Simulation summary

ωB97M-V//ωB97X-D3(BJ) predicts that the gas-phase dissociative electron attachment e⁻ + Ru(allyl)2 → Ru(allyl)⁻ + allyl (remark: not checked against measurements; a ground state's spin is unsure; spin-contaminated; lacks the spin-orbit correction) has a reaction threshold energy from thermochemistry at 0 K of 2.78 eV. ωB97M-V//ωB97X-D3(BJ) gives the gas-phase dissociative ionization e⁻ + IrH(CO)2 → IrH(CO)⁺ + CO + 2 e⁻ (remark: not checked against measurements) a reaction threshold energy from thermochemistry at 0 K of 10.07 eV. B2GP-PLYP-D3(BJ)//ωB97X-D3(BJ) gives the gas-phase dissociative electron attachment e⁻ + GeH2Me2 → GeHMe2⁻ + H (remark: not checked against measurements) a reaction threshold energy from thermochemistry at 0 K of 2.35 eV. CCSD(T)//ωB97X-D3(BJ) gives OsI(g) + e⁻ → Os(g) + I⁻(g) (remark: not checked against measurements; includes a large, rough spin-orbit shift) a reaction threshold energy from thermochemistry at 0 K of -0.73 eV.